Computed values

## PdCd (P4/mmm), r2SCAN structure
HSE06 + Boltzmann transport with a constant mean free path results
remark: the same calculation in r2SCAN missed its lab check; the mean Hall coefficient's sign depends on the scattering that is assumed
ordinary weak-field Hall coefficient at 295 K (negative if electron-like) (field along a): -0.533 ×10⁻¹⁰ m³/C
ordinary weak-field Hall coefficient at 295 K (negative if electron-like) (field along c): 1.09 ×10⁻¹⁰ m³/C
ordinary weak-field Hall coefficient at 295 K (negative if electron-like) (averaged over directions): 0.008 ×10⁻¹⁰ m³/C

## CH3NCH2 adsorbed on RhAl(110) exposing both Al and Rh atoms
rev-vdW-DF2 results
shortest bond from adsorbate C to surface Rh: 2.14 Å
shortest bond from adsorbate N to surface Al: 1.92 Å
shortest bond from adsorbate N to surface Rh: 2.22 Å
C-H bond length within the adsorbate: 1.10 Å
longest C-N bond length within the adsorbate: 1.47 Å

## hafnium zirconate (Cmmm, no. 65), Y_Hf
r2SCAN with HSE06 band edges + a polaron self-interaction correction results
remark: such peaks were too low in GaN; this method missed its lab check on levels
emission peak if radiative (electron capture at charge 0): 3.44 eV

## monolayer MoS2, with one top S in 16 missing, etch step CCl4(g) → CCl3 (near the surface, with no covalent bond to it) + Cl (on 3 Mo) (CCl4 breaking its C-Cl bond), 1.40 nm² cell
r2SCAN+rVV10 results
Cl-C distance at the transition state (a bond that the reaction breaks): 2.10 Å
lower bound on the transition state's imaginary frequency: 162 cm-1

## gas-phase dissociative ionization e⁻ + Mo(NtBu)Cl → MoCl⁺ + NtBu + 2 e⁻
PBE0-D3(BJ)//ωB97X-D3(BJ) results
remark: not checked against measurements
thermochemical threshold energy at 0 K: 12.62 eV

## amorphous Si3N4 film surface with NH2 and NH site densities of 4.3 and 4.3 nm⁻², respectively, (cyclopentadienyl)tris(dimethylamido)hafnium adsorbed on a full inhibitor layer of acetic acid (bound by AcOH + NH2* → C2H3O2* + NH3; 4.3 per nm²), 1.16 nm² periodic slab, gas held at 10 Pa
transition-state theory on HSE06-D3(BJ)//r2SCAN+rVV10 results
remark: not checked against measurements; one patch of a glass that a learned potential made; the slab has a lower form; with estimated vibrations
log10 of the equilibrium fractional coverage by the intact molecule, ignoring reactions (250 °C): -7.5

## the gas-phase dissociation WHCl3⁻ → WHCl2⁻ + Cl
ωB97M-V//ωB97X-D3(BJ) results
remark: not checked against measurements
dissociation energy at 0 K: 4.43 eV

## aqueous-phase Ge–H bond breaking by the OH⁻ ion in GeH(GeH3)2-H (a molecular model of germanium), 1 further explicit water, etchant at 1 mol/L, direct path with no adduct
ωB97M-V/SMD//B3LYP-D4 results
remark: this method missed its lab check; with so few waters the separated reactants lie too high, so the etchant seems too reactive; ωB97M-V's barriers for Ge and SiGe are far above those from measured etch rates
Gibbs energy barrier at 25 °C (largest rise from the reactants or any minimum reached first): 99.8 kJ/mol
log10 of the Eyring rate per bond in s⁻¹ (25 °C, 1 mol/L of etchant): -4.7
log10 of the second-order Eyring rate constant per bond in L mol⁻¹ s⁻¹ (25 °C, dilute limit): -4.7